DFT-PBE run on Ga₃SSb₃Se₆Te₂, ultrathin sheet (remark: doubtful: it includes the strain energy of another functional's geometry) finished: mixing enthalpy ΔH_mix with respect to SbGaSe₂Te and SbGaSe₂S in the same 2D structure = -4.267 meV/atom